| formula | space group | case | theory | remark | Zr-91 spin-dipolar hyperfine constant A$_{dip}$ (A∥ = A$_{iso}$ + 2A_dip) [MHz] |
|---|---|---|---|---|---|
| monoclinic ZrO$_{2}$ | P2$_{1}$/c, No. 14 | F–F defect pair (F$_{O}$–F$_{O}$), charge +1, spin 1/2, on the O site with 3 Zr at a mean 2.09 Å and the O site with 3 Zr at a mean 2.09 Å, about C1 symmetry, nucleus: Zr with 7 O at 2.07 to 2.30 Å, 3.33 Å from the atom with the most spin | DD-PBE0 on HSE06 geometries | hardly checked against measurements for such a metal; the orbital term is left out, and may be large; the isotropic part lacks core polarization | -1.31 |
| HfZrO4 | Pc | Y on Hf's site next to interstitial H, polar orthorhombic phase, Hf and Zr in alternate (001) planes, charge +1, spin 1/2, about C1 symmetry, nucleus: Zr with 7 O at 2.09 to 2.27 Å, 2.11 Å from the atom with the most spin | r²SCAN on HSE06 geometries | the isotropic part lacks core polarization; in a test radical the isotropic part was over 25% off the all-electron value | 0.30 |